Simulation summary

Crystal & System & Theory & Remark & Result \\
\hline
Hf(HBr)NBr₂ adsorbed on HfN(100) exposing both Hf and N atoms & - & r²SCAN+rVV10//rev-vdW-DF2 & the same calculation in rev-vdW-DF2 missed its lab check & formation energy relative to Hf(s), HBr(g), NH₃(g) and H₂(g) -6.81 eV \\
H adatom on Rh(211) already carrying 7.5 CH₃ species/nm² & A = 1.07 nm² & optB88-vdW//rev-vdW-DF2 & the same calculation in rev-vdW-DF2 missed its lab check on clean surfaces & ΔEf (vs. H₂(g)) -0.29 eV; change in adsorption energy relative to the clean surface (positive = weaker binding) 0.23 eV \\
a P vacancy near the interface of HfO2 on In-terminated InP(001) & 8.0 Å into the InP from interface 1, the upper cation-terminated (001) face of InP against HfO2, at a site bonded to 4 In, Fermi level at the VBM of InP, against black P & HISS & one site in one model; not converged with the cell's size; not checked against measurements & E_f (q = +3) 1.05 eV; E_f (q = +2) 1.67 eV; E_f (q = +1) 1.94 eV \\
an Al vacancy near the interface of Al2O3 on Al0.25Ga0.75N(0001) & 4.1 Å into the Al0.25Ga0.75N from interface 2, the N face, (000-1), of Al0.25Ga0.75N against Al2O3, at a site bonded to 4 N, Fermi level at the VBM of Al0.25Ga0.75N, against fcc Al & HISS & one site in one model; the defect moves or rebonds away from this site; a hybrid's energy for a metal is a doubtful reference; not checked against measurements & E_f (q = +3) 6.24 eV; E_f (q = +2) 7.65 eV \\
Ni on Si's site near the interface of pseudomorphic Si0.75Ge0.25 on Si(001) & 2.1 Å into the Si0.75Ge0.25 from interface 1, at a site bonded to 4 Si, Fermi level at the VBM of Si0.75Ge0.25, against fcc Ni and Si & DFT-HSE06 & one site in one model; a hybrid's energy for a metal is a doubtful reference; not checked against measurements & E_f (q = +1) 2.00 eV; E_f (q = 0) 1.82 eV; E_f (q = -1) 2.22 eV; E_f (q = -2) 3.01 eV \\
SiH₂I adsorbed on Si-terminated TaSi₂(101̄2) with 11.8 × 10¹⁴ atoms/cm² of predeposited Si & A = 1.53 nm² & rev-vdW-DF2 & this method missed its lab check on clean surfaces & reaction energy to form it from the gases SiH₄, HI and H₂ -1.71 eV; change in adsorption energy relative to the clean surface (positive = weaker binding) 0.06 eV \\
SiH₃ adsorbed on Si-terminated Mo₃Si(110) with 17.7 × 10¹⁴ atoms/cm² of predeposited Si & A = 1.35 nm² & optB88-vdW//rev-vdW-DF2 & the same calculation in rev-vdW-DF2 missed its lab check on clean surfaces; the search may have missed a lower arrangement of the layer & E_f (vs. SiH₄(g), H₂(g)) -0.53 eV; change in adsorption energy relative to the clean surface (positive = weaker binding) 0.45 eV \\
interstitial O near the SiO₂/Si(111) interface & 6.2 Å from interface 1 on the amorphous SiO₂ side, Fermi level at the Si VBM, O₂ molecules as reference, 2 Si neighbours (q = 0), 2 Si neighbours (q = -2) & DFT-HSE06 & one site in one model; the defect moves or rebonds away from this site; not checked against measurements & E_f (q = 0) 1.63 eV \\
Cu(cyclo[CCHCHCHCH])(P(CH3)3) adsorbed on Al/Cu-terminated θ-CuAl2(101) & - & RPBE//rev-vdW-DF2 & the same calculation in rev-vdW-DF2 missed its lab check & formation energy relative to Cu(s), CH₄(g), PH₃(g) and H₂(g) 8.26 eV \\
SiH₃ adsorbed on silicon-terminated RhSi(011) with the MnP structure (lattice axes b < a < c) and a precoverage of 12.6 Si per nm² & A = 1.58 nm² & RPBE//rev-vdW-DF2 & the same calculation in rev-vdW-DF2 missed its lab check on clean surfaces; the search may have missed a lower arrangement of the layer & E_f (vs. SiH₄(g), H₂(g)) -0.32 eV \\
C₂H₅* on Al-terminated NiAl(100) & - & r²SCAN+rVV10//rev-vdW-DF2 & the same calculation in rev-vdW-DF2 missed its lab check & E_f (vs. CH₄(g), H₂(g)) 0.50 eV \\
Al-vacancy defect near the interface of pseudomorphically strained Al₀.₅Ga₀.₅N on GaN(0001) & 4.1 Å into the Al0.5Ga0.5N from interface 1, the Ga face, (0001), of GaN against Al0.5Ga0.5N, at a site bonded to 4 N, Fermi level at the VBM of GaN, against fcc Al & HISS & one site in one model; the defect moves or rebonds away from this site; not converged with the cell's size; a hybrid's energy for a metal is a doubtful reference; not checked against measurements & E_f (q = +4) 6.10 eV; E_f (q = +3) 6.62 eV \\